DFT results

Within PBEsol, a tetragonal GdOCl(100) slab [P4/nmm, No. 129] (3.9 Å film) is found to have a mean nearest-neighbour distance of 2.396 Å, a z_max − z_min of the slab's atomic positions of 2.968 Å and a shortest interatomic distance of 2.173 Å.
The (110) surface of Cs2TlMnCl6 [Fm-3m] (7.5 Å film) was studied in r²SCAN, where its mean nearest-neighbour distance equals 2.676 Å, its z_max − z_min of the slab's atomic positions equals 6.500 Å and its shortest interatomic distance equals 2.278 Å.
a rhombohedral Pt2Sn5(10-11) slab [R-3m, No. 166] (3.9 Å film) was studied in r²SCAN, where its mean nearest-neighbour distance equals 2.739 Å, its z_max − z_min of the slab's atomic positions equals 2.582 Å and its shortest interatomic distance equals 2.717 Å.
A film with its surfaces parallel to the (0001) planes of Pd3Ni (about 9 Å thick, with Co for the outermost Pd) was studied in PBEsol, where its mean nearest-neighbour distance equals 2.456 Å, its distance between the outermost atomic planes equals 6.275 Å and its distance from a substituted site to the nearest host atom in the film equals 2.413 Å.
a tetragonal Ti2WAl(110) slab [P4/mmm, No. 123] (9.1 Å film) was studied in r²SCAN, where its mean nearest-neighbour distance equals 2.690 Å, its z_max − z_min of the slab's atomic positions equals 7.001 Å and its shortest interatomic distance equals 2.610 Å.
A film with its surfaces parallel to the (110) planes of WMoGe4 (about 9 Å thick, with Ta for the outermost Mo) was studied in PBEsol, where its mean nearest-neighbour distance equals 2.613 Å, its distance between the outermost atomic planes equals 7.220 Å and its distance from a substituted site to the nearest host atom in the film equals 2.651 Å.
Within PBEsol, a hexagonal W2MoN3(11-20) slab [P-6m2, No. 187] (8.5 Å film) is found to have a mean nearest-neighbour distance of 2.103 Å, a z_max − z_min of the slab's atomic positions of 7.008 Å and a shortest interatomic distance of 2.044 Å.
Within r²SCAN, an orthorhombic Nb2WTiO8(010) slab [Cmmm, No. 65] (10.3 Å film) is found to have a mean nearest-neighbour distance of 1.933 Å, a z_max − z_min of the slab's atomic positions of 9.459 Å and a shortest interatomic distance of 1.803 Å.
Within rVV10, a 2D sheet of monoclinic NbFeS5 [P2_1/m, No. 11] (1 layer) is found to have a mean nearest-neighbour distance of 2.262 Å, a distance between the outermost atomic planes of 7.419 Å, a cell length a of 3.371 Å and a b-axis length of 9.617 Å.
Within PBEsol, a hexagonal UPtSn(10-10) slab [P-62m, No. 189] (19.0 Å film) is found to have a mean nearest-neighbour distance of 2.814 Å, a z_max − z_min of the slab's atomic positions of 17.25 Å and a shortest interatomic distance of 2.732 Å.
an orthorhombic AgSn5(010) slab [Cmmm, No. 65] (22.0 Å film) was studied in r²SCAN, where its mean nearest-neighbour distance equals 3.103 Å, its z_max − z_min of the slab's atomic positions equals 19.58 Å and its shortest interatomic distance equals 2.996 Å.
A film with its surfaces parallel to the (11-20) planes of Sc4InAl (about 7 Å thick, with Ge for the outermost Al) was studied in PBEsol, where its mean nearest-neighbour distance equals 2.877 Å, its distance between the outermost atomic planes equals 5.141 Å and its distance from a substituted site to the nearest host atom in the film equals 2.697 Å.
a tetragonal Pd5Au2Sb(100) slab [I4/mmm, No. 139] (8.2 Å film) was studied in r²SCAN, where its mean nearest-neighbour distance equals 2.724 Å, its z_max − z_min of the slab's atomic positions equals 6.172 Å and its shortest interatomic distance equals 2.665 Å.
a trigonal BaIrPdO6(11-20) slab [P312, No. 149] (7.8 Å film) was studied in PBEsol, where its mean nearest-neighbour distance equals 1.936 Å, its z_max − z_min of the slab's atomic positions equals 7.822 Å and its shortest interatomic distance equals 1.732 Å.
Within r²SCAN, a monoclinic Sc4FeGa(110) slab [C2/c, No. 15] (12.5 Å film) is found to have a mean nearest-neighbour distance of 2.610 Å, a z_max − z_min of the slab's atomic positions of 10.58 Å and a shortest interatomic distance of 2.455 Å.
Within r²SCAN, a trigonal Y2ZrN3(10-10) slab [P-3m1, No. 164] (11.6 Å film) is found to have a mean nearest-neighbour distance of 2.248 Å, a z_max − z_min of the slab's atomic positions of 10.52 Å and a shortest interatomic distance of 2.037 Å.